Formula; System; Method; Remark; Core-level Zn 2p binding-energy shift (relative to its element's mean in the defect-free film) [eV]
amorphous InGaZnO4; "Zn atom (neighbours O at 1.94, 2.00 and 2.00 Å; H at 1.61 Å; nearest metal Ga at 2.81 Å; 1.61 Å from the defect) at an O vacancy holding one H (charge -1; as H on metal; the missing O was bonded to 1 In, 1 Ga and 1 Zn; nearest metals In at 1.6 Å, Ga at 1.7 Å, Zn at 2.5 Å, Zn at 2.7 Å and Ga at 3.7 Å)"; LAK ΔSCF on r2SCAN geometries; "not checked against measurements; a learned potential made the glass; metals trap two of the electrons, and in HSE06 such forms are almost never as stable as charge +1; without the cell's charged background, about 0.2 eV higher per unit of positive charge"; 0.24